{"formula": "ScBi₂S₄Br", "sg": "C2/m, No. 12", "case": "neutral S antisite on the Bi site (S_Bi), 48-atom cell", "xc": "DD-r2SCANH", "calculated widest gap in the density of states around E_F [eV]": 1.249, "calculated HOMO-LUMO gap [eV]": 1.249, "total magnetic moment per cell [μ_B]": 1, "maximum spin magnetic moment on a single atom [μ_B]": 0.215}
{"formula": "Co₂Pt₂NiAl", "sg": "C2/m, No. 12", "case": "(010) slab, 3.7 Å film", "xc": "vdW-DF-cx", "remark": "doubtful: it includes the strain energy of another functional's geometry", "surface energy σ [J m-2]": 2.55}
{"formula": "MnSnSb₂O₈", "sg": "Cmmm, No. 65", "case": "(010) slab, 10.2 Å film", "xc": "HSE06 hybrid DFT", "remark": "not the ground state; doubtful: it includes the strain energy of another functional's geometry", "surface energy σ [J m-2]": 0.55}
{"formula": "WRhNi₄", "sg": "F4̄3m, No. 216", "xc": "r2SCAN meta-GGA", "calculated energy gap [eV]": 0.00}
{"formula": "half-Heusler TiRhSb", "sg": "F4̄3m, No. 216", "case": "(110) slab, 4.3 Å film", "xc": "BEEF-vdW", "E_vac − E_CBM [eV]": 4.23}
{"formula": "Hf₂Mo₄CN₅", "sg": "C2, No. 5", "case": "neutral Mo vacancy (V_Mo) (site 2 of 2), 36-atom cell, from the pure elements", "xc": "r2SCAN meta-GGA", "formation energy [eV]": 0.94}
{"formula": "Cu₅AgAl₉", "sg": "C2, No. 5", "xc": "PET-OMAD-S (machine-learned potential)", "B_0 [GPa]": 100}
{"formula": "Na₆AsBi", "sg": "P6̄m2, No. 187", "xc": "DFT (PBEsol)", "G_H [GPa]": 11.41, "E_VRH [GPa]": 28.85, "c11 [GPa]": 39.71, "c12 [GPa]": 17.65, "c13 [GPa]": 4.95, "c33 [GPa]": 49.22}
{"formula": "Ba₂SrCr₂O₈", "sg": "R3m, No. 160", "case": "neutral O vacancy (V_O) (site 4 of 4), 26-atom cell, from the pure elements", "xc": "r2SCAN meta-GGA", "formation energy [eV]": 4.10}
{"formula": "ZrMo₄", "sg": "I4/m, No. 87", "case": "(100) slab, 3.6 Å film", "xc": "r2SCAN meta-GGA", "surface energy σ [J m-2]": 2.77}
{"formula": "SnSiO4", "sg": "Cmmm", "xc": "r2SCAN meta-GGA", "lattice constant a [Å]": 6.250, "cell parameter along the b axis [Å]": 6.422, "unit cell dimension c [Å]": 2.945}
{"formula": "Ba₃Tb₂O₅Cl₂", "sg": "I4/mmm, No. 139", "case": "Lu atom occupying a Tb lattice site (Lu_Tb), 1 in 4", "xc": "r2SCAN meta-GGA", "total magnetic moment per cell [μ_B]": 18, "maximum spin magnetic moment on a single atom [μ_B]": 5.837}
{"formula": "PtAu", "sg": "P6₃/mmc, No. 194", "xc": "HSE06 hybrid DFT", "D(E) averaged from about 0.4 eV below to about 0.4 eV above E_F [states/eV per atom]": 0.406}
{"formula": "LaYO4", "sg": "Cm", "xc": "DFT (PBEsol)", "ΔE_f [eV atom⁻¹]": -2.99}
{"formula": "V₂Si₂O₇", "sg": "C2/m, No. 12", "case": "Ga atom occupying a Si lattice site (Ga_Si), 1 in 6", "xc": "r2SCAN meta-GGA", "lattice constant a [Å]": 6.084, "cell parameter along the b axis [Å]": 8.311, "unit cell dimension c [Å]": 4.772, "average nearest-neighbor distance at the 4-coordinate dopant site [Å]": 1.841, "volume change per atom [%]": 0.079}
{"formula": "Nb₃Mn₈Ir", "sg": "P3m1, No. 156", "case": "neutral Mn vacancy (V_Mn) (site 2 of 4), 36-atom cell, from the pure elements", "xc": "DFT (PBEsol)", "formation energy [eV]": 2.42}